DFT results

At the PBE level, hexagonal barium metatantalate (space group P6_3/mcm) shows a net magnetization of 0.0 μ_B/atom.
According to HSE06, tetragonal Ba2PtO2 (space group I4/mmm) has a net magnetization of 0.0 μ_B/atom.
At the HSE06 level, cubic HfO2 (space group Fm-3m) shows a net magnetization of 0.0 μ_B/atom.
According to r2SCAN+rVV10, CaAl2S4 (space group I-4) has a net magnetization of 0.0 μ_B/atom.